According to optB88-vdW//r²SCAN+rVV10, the reaction [C4H9N]H* + HfCl4 → [C4H9N]HfCl3* + HCl at a full inhibitor layer of butylamine (bound by BuNH2 → C4H10N* + ½ H2; 2.5 per nm²) on bare Ru(0001) slab (A = 1.57 nm² per cell) (remark: not checked against measurements; from a constrained structure, not a true saddle; the products lie above the transition state) has an E_TS − E(separated reactants) of 0.63 eV.

According to rev-vdW-DF2//r²SCAN+rVV10, the reaction O-H* + HfCl4 → O-HfCl3* + HCl at a full inhibitor layer of butylphosphonic acid (bound by BuPO3H2 + OH* → PC4H10O3* + H2O; 0.7 per nm²) on SiOCH, modeled as methylated amorphous SiO2 with 2.8 Si-CH3 and 1.4 OH per nm² (A = 1.45 nm² per cell) (remark: not checked against measurements; one patch of a glass that a learned potential made; the slab may have a lower form) has an E_TS − E(separated reactants) of 0.27 eV, an activation energy E_a referenced to the adsorbed state of 1.71 eV, a change in transition-state energy on inhibition, inhibited minus uninhibited, most favourable site on each surface of 0.49 eV, a ΔE, separated reactants → adsorbed products of 0.01 eV and a ΔE_r for non-interacting reactants going to non-interacting products of 0.31 eV.

According to HSE06-D3(BJ)//r²SCAN+rVV10, the reaction [C7H5O2]* + HfCl4 → Cl* + [C7H5O2]HfCl3 at a full inhibitor layer of benzoic acid (bound by PhCOOH + NH2* → C7H5O2* + NH3; 4.3 per nm²), less one molecule per cell, on amorphous Si3N4 with 4.3 NH2 and 4.3 NH per nm² (1.16 nm² cell) (remark: not checked against measurements; its edge-sharing tetrahedra may be unusually reactive; one patch of a glass that a learned potential made; the slab has a lower form) has an E_TS − E(separated reactants) of 1.10 eV, an activation energy E_a referenced to the adsorbed state of 1.86 eV, a ΔE, separated reactants → adsorbed products of -0.07 eV and a ΔE_r for non-interacting reactants going to non-interacting products of 0.32 eV.

According to optB88-vdW//r²SCAN+rVV10, the reaction [C4H9O3P]H* + Hf(NMe2)4 → [C4H9O3P]Hf(NMe2)3* + HNMe2 (Hf(NMe2)4 = tetrakis(dimethylamido)hafnium) at a full inhibitor layer of butylphosphonic acid (bound by BuPO3H2 + OH* → PC4H10O3* + H2O; 5.4 per nm²) on OH-terminated amorphous Al2O3 (7.2 OH nm⁻²) (A = 1.11 nm² per cell) (remark: not checked against measurements; one patch of a glass that a learned potential made; the reference layer relaxed to a lower form; the slab has a lower form; the top may be a constrained point on the way into the layer) has an E_TS − E(separated reactants) of -0.03 eV.

At the optB88-vdW//r²SCAN+rVV10 level, the reaction RuO4 → RuO4* (between the inhibitors) at a full inhibitor layer of benzenethiol (bound by PhSH → C6H5S* + ½ H2; 5.4 per nm²), less one molecule per cell, on bare Cu(111) slab (A = 1.48 nm² per cell) (remark: not checked against measurements; the inhibitors move aside, over an unknown barrier; the top may be a constrained point on the way into the layer) shows an E_TS − E(separated reactants) of 0.03 eV.

According to ωB97M-V//r²SCAN+rVV10, the reaction [C5H7O2]* + Hf(NEtMe)4 → NEtMe* + [C5H7O2]Hf(NEtMe)3* (Hf(NEtMe)4 = tetrakis(ethylmethylamido)hafnium) at a full inhibitor layer of acetylacetone (enol) (bound by Hacac + OH* → C5H7O2* + H2O; 3.3 per nm²) on OH-terminated amorphous HfO2 (6.7 OH nm⁻²) (A = 1.19 nm² per cell) (remark: not checked against measurements; a higher saddle may lie on the way; an unconfirmed saddle; one patch of a glass that a learned potential made) has an E_TS − E(separated reactants) of 1.41 eV.

According to r²SCAN+rVV10, the reaction MoO2Cl2 → MoOCl2* + O* at a full inhibitor layer of pyridine (bound by pyridine → C5H4N* + ½ H2; 4.7 per nm²) on bare W(110) slab (A = 1.48 nm² per cell) (remark: not checked against measurements; the inhibitors move aside, over an unknown barrier; the top may be a constrained point on the way into the layer) has an E_TS − E(separated reactants) of -0.76 eV and a change in transition-state energy on inhibition, inhibited minus uninhibited, most favourable site on each surface of 4.27 eV.

At the r²SCAN+rVV10 level, the reaction Mo(PhEt)2 → C16H19Mo* + H* (by C-H scission, on the surface's metal atoms; Mo(PhEt)2 = bis(ethylbenzene)molybdenum) at a full inhibitor layer of bis(dimethylamino)dimethylsilane (bound by SiMe2(NMe2)2 → SiC4H12N* + C2H6N*; 1.1 per nm²), less one molecule per cell, on clean (100) surface of TiN (A = 1.78 nm² per cell) (remark: not checked against measurements; a structure isn't fully relaxed; from a constrained structure, not a true saddle) shows an E_TS − E(separated reactants) of 0.13 eV and a change in transition-state energy on inhibition, inhibited minus uninhibited, most favourable site on each surface of 0.20 eV.